Formula, Symmetry, System, Theory, Calculated band gap [eV]
triclinic Hg2PbS6Zn3, #1, on the lattice of Zn3CdHg2S6, HSE, 1.74
trigonal CaF6InV, #149, "+2% uniaxial strain along [0001], other dimensions held", r²SCAN, 1.04
monoclinic C3H9ClSn, #11, -, PBE0, 6.78
trigonal AgBPt, #164, -3% uniaxial strain along [11-20], r2SCAN+D3(BJ)-ATM+SOC, 0.00
rhombohedral ClHSTi, #160, -, HSE06+D3, 2.14
tetragonal HfNiPt2, #139, -, HSE, 0.00
SrAuGe3, I4mm, -, r²SCAN, 0.00
NaAg3HfS4, P-43m, -, TPSSh, 2.23